Simulation summary

At the an optimally tuned hybrid with spin-orbit coupling level, Hg(IO3)2 (space group P21/c) shows a calculated band-gap energy of 4.6 eV.
According to DD-RSH-CAM with spin-orbit coupling, AsBiGeO6 (space group P312) has a calculated band-gap energy of 4.1 eV.
According to HSE06 hybrid DFT, Mo2O6W (space group P-31m) has a calculated band-gap energy of 1.2 eV.
According to HSE06 hybrid DFT, CaZr4(PO4)6 (space group R-3) has a calculated band-gap energy of 6.2 eV.